DFT results

Within PET-MAD-S 1.6 (machine-learned potential), a B19 TiPt(110) slab in Pmma (8.2 Å thin film) is found to have a surface energy of 2.06 J/m². a BaMnRhP₂(100) slab in I4̄m2 (7.8 Å thin film) was studied in SOGGA (remark: doubtful: it includes the strain energy of another functional's geometry), where its surface energy equals 1.45 J/m².